Calculated properties

At the GGA-PBEsol level, Al3GaO6 (No. 146) shows an a-axis lattice constant of 4.831 Å and a c of 13.12 Å.